First-principles data

Task: estimate the r2SCAN + spin-orbit coupling result for SrLuCuS3 in Cmcm.
Answer: intrinsic carrier concentration at 900 K 6.9e+15 cm⁻³

Q: What does HSE06 + spin-orbit coupling give for Ba5As2O2 in Ima2?
A: The intrinsic carrier concentration at 900 K is 2.7e+15 cm⁻³.

Q: What does r2SCAN + spin-orbit coupling give for SrZnAsF in P4/nmm (remark: The undoped crystal's own electrons and holes change the coefficient by 10 μV/K or more up to 10¹⁸ per cm³ at 900 K, and the second set's often at heavier doping and lower temperature too. Those values hang on the gap, and on giving electrons and holes the same relaxation time. r2SCAN usually makes a gap too narrow. HSE06 gives these bands a gap of 1.42 eV)?
A: The intrinsic carrier concentration at 600 K is 3.4e+15 cm⁻³ and the intrinsic carrier concentration at 900 K is 1.6e+17 cm⁻³.

Q: What does r2SCAN + spin-orbit coupling give for CuAsO3 in R-3 (remark: The undoped crystal's own electrons and holes change the coefficient by 10 μV/K or more up to 10²¹ per cm³ at 300 K, up to 10²¹ at 600 K and up to 10²¹ at 900 K, and the second set's often at heavier doping and lower temperature too. Those values, of which some even have their sign reversed, hang on the overlap, and on giving electrons and holes the same relaxation time. r2SCAN can close a real gap. HSE06 gives these bands a gap of 0.80 eV; The holes are so heavy that they may hop rather than move in bands, which the calculation assumes)?
A: The intrinsic carrier concentration at 300 K is 1.6e+20 cm⁻³, the intrinsic carrier concentration at 600 K is 2.9e+20 cm⁻³ and the intrinsic carrier concentration at 900 K is 4.4e+20 cm⁻³.

Task: estimate the r2SCAN + spin-orbit coupling result for rock-salt lanthanum arsenide in Fm-3m (remark: The undoped crystal's own electrons and holes change the coefficient by 10 μV/K or more up to 10¹⁹ per cm³ at 300 K, up to 10²⁰ at 600 K and up to 10²⁰ at 900 K, and the second set's often at heavier doping and lower temperature too. Those values, of which some even have their sign reversed, hang on the overlap, and on giving electrons and holes the same relaxation time. r2SCAN can close a real gap. HSE06 gives these bands no gap).
Answer: intrinsic carrier concentration at 300 K 1.4e+19 cm⁻³, intrinsic carrier concentration at 600 K 3.4e+19 cm⁻³ and intrinsic carrier concentration at 900 K 6.7e+19 cm⁻³

Task: estimate the HSE06 + spin-orbit coupling result for ZrOsSi in Pnma.
Answer: intrinsic carrier concentration at 300 K 9.1e+18 cm⁻³, intrinsic carrier concentration at 600 K 4.3e+19 cm⁻³ and intrinsic carrier concentration at 900 K 1.4e+20 cm⁻³

Task: estimate the r2SCAN + spin-orbit coupling result for BiSiSe3 in R-3 (remark: The undoped crystal's own electrons and holes change the coefficient by 10 μV/K or more up to 10¹⁸ per cm³ at 600 K and up to 10¹⁹ at 900 K, and the second set's often at heavier doping and lower temperature too. Those values hang on the gap, and on giving electrons and holes the same relaxation time. r2SCAN usually makes a gap too narrow. HSE06 gives these bands a gap of 0.72 eV).
Answer: intrinsic carrier concentration at 300 K 1.7e+14 cm⁻³, intrinsic carrier concentration at 600 K 1.1e+17 cm⁻³ and intrinsic carrier concentration at 900 K 1.5e+18 cm⁻³

Task: estimate the HSE06 + spin-orbit coupling result for La2Ag2O2TeSe in P4mm.
Answer: intrinsic carrier concentration at 900 K 3.6e+14 cm⁻³